First-principles data

r2SCAN run on tetragonal WO₃ [P4/nmm], +0.75% shear strain between [001] and [100] finished: calculated band gap = 0.9 eV [measured: WO3 (P21/c): band gap 2.8 eV (n-type)]
AM05 run on Nb₆GaSn [Pm-3] finished: density of states within about 0.2 eV of the Fermi level = 1.545 states/eV per atom
r2SCAN run on SrPdAuAsSb [P4/nmm] finished: formation energy = -0.7 eV/atom
PET-MAD-S 1.6 (machine-learned potential) run on Pb2ZnSn3S6 [C2/m] (remark: without LO-TO splitting) finished: highest zone-center phonon = 359 cm-1
r²SCAN+rVV10 run on VCu₃ [Pm-3m] finished: volume = 13 Å³/atom
HSE06 run on TiW3C2N2 [P3m1] finished: magnetic moment = 0.1 μB/atom
TM run on Pd₃Ga₇ [Im-3m] (remark: doubtful) finished: density of states within about 0.4 eV of the Fermi level = 0.271 states/eV per atom
PET-OMat-S+D3(BJ) (machine-learned potential) run on ordered ZnS₀.₂Te₀.₈ [Imm2] (remark: without LO-TO splitting) finished: highest zone-center phonon = 295 cm-1
HSE06 run on Sc₂SiSe [R-3m] (remark: doubtful: it includes the strain energy of another functional's geometry) finished: formation energy = -1.3 eV/atom
PBEsol run on Cs₂H₂Te [C2/c], +2% biaxial strain in the (010) plane, other dimensions held finished: energy relative to the unstrained cell = 1.815 meV/atom, mean in-plane stress, positive in tension = 0.471 GPa
BEEF-vdW run on TaMo₃ [Immm] (remark: doubtful: it includes the strain energy of another functional's geometry) finished: formation energy = -0.1 eV/atom
LDA run on TaAg [Pm-3m] finished: volume = 17 Å³/atom
PBEsol run on Ti₆CoAg [I4/mmm] finished: density of states within about 0.2 eV of the Fermi level = 1.093 states/eV per atom, shear modulus (Hill average) = 51.13 GPa, Young's modulus (Hill average) = 136.2 GPa, elastic constant C11 = 198.8 GPa, elastic constant C12 = 95.21 GPa, elastic constant C13 = 119.9 GPa
SG4 run on ZrTa₃Pt₂Ge₄ [P1] finished: density of states within about 0.4 eV of the Fermi level = 0.384 states/eV per atom
rev-vdW-DF2 run on Ti₃NbAl₁₂ [Im-3m] finished: density of states within about 0.4 eV of the Fermi level = 0.585 states/eV per atom
PBEsol run on PdNi6Co2In3 [P3m1] finished: volume = 13 Å³/atom
PBEsol run on K₂NbCl₂Br₄ [C2/m], at 1 GPa finished: volume = 28 Å³/atom
r2SCAN run on PtRuNi₂Al₄ [Amm2] finished: calculated band gap = 0.0 eV
PBEsol run on MoMnFeZn [F-43m], -4.5% biaxial strain in the (001) plane, other dimensions held finished: orbital moment of the most magnetic element = 0.015 μB, energy relative to the unstrained cell = 90.80 meV/atom, mean in-plane stress, positive in tension = -29.46 GPa
HSE06+D3 run on MgAl₂SnO₆ [P-3m1] finished: onset of strong absorption (10 per μm) = 6.314 eV, reflectance at 589 nm = 6.840 %, refractive index at 589 nm = 1.708, extinction coefficient at 589 nm = 0.008, refractive index at 193 nm = 1.926, extinction coefficient at 193 nm = 0.174
PBEsol run on ScInTe₂ [R-3m] (remark: without LO-TO splitting) finished: highest zone-center phonon = 242 cm-1
PET-OMat-S (machine-learned potential) run on Ti₂W₂C₃ [R-3m] finished: formation energy = -0.3 eV/atom
PBEsol run on Cs2RbMg12As9 [Cmmm] finished: volume = 26 Å³/atom
PBEsol run on Pd₅Li₂Sb [I4/mmm] finished: formation energy = -0.4 eV/atom
RPA@r²SCAN run on rock-salt SnS [Fm-3m] (remark: doubtful: it includes the strain energy of another functional's geometry) finished: formation energy = -0.5 eV/atom [measured: SnS (Pnma): formation enthalpy -100 kJ/mol (298 K)]
rev-vdW-DF2 run on Fe₂AsI [R3m], at 6 GPa finished: magnetic moment = 0.5 μB/atom
TM run on Cu₂TeBr₆ [R-3] (remark: doubtful) finished: hole mass (harmonic mean over directions) = 2.287 m_e
vdW-DF-C09 run on In₈Ge₃ [C2/m], +2.4% biaxial strain in the (001) plane (remark: doubtful) finished: density of states within about 0.4 eV of the Fermi level = 0.451 states/eV per atom
HSE06+D3 run on C₈H₁₂Cl₄N₄O₂V₂ [P-1], at 0.5 GPa finished: calculated band gap = 4.1 eV
HSE06+D3(BJ) run on Li2HfBr6 [P-31m] finished: calculated smallest direct gap = 4.391 eV, hole mass (harmonic mean over directions) = 0.931 m_e
HSE06+D3(BJ) run on Sb₂O₃ [P2₁/m] finished: calculated band gap = 3.9 eV [measured: Sb2O3 (phase not stated): band gap 4.2 eV]
HSE06 run on Ca₂Pt₂In [C2/c], +1.5% biaxial strain in the (100) plane, other dimensions held finished: density of states within about 0.2 eV of the Fermi level = 0.287 states/eV per atom, energy relative to the unstrained cell = 5.139 meV/atom, mean in-plane stress, positive in tension = 2.307 GPa